First-principles data

| crystal | symmetry | method | remark | result |
|---|---|---|---|---|
| NaAu2Zn3 | P6/mmm | DFT-r2SCAN | - | net magnetic moment μ 0.0 μB/atom |
| K₂CoSiO₄ | I-4 | DFT-r2SCAN | the magnetic order is undecided | maximum magnetic moment on an individual atom 2.43 μ_B; saturation magnetisation μ_0M_s 0.00 T; energy of the lowest non-ferromagnetic order relative to the ferromagnetic state 0.0 meV per magnetic atom |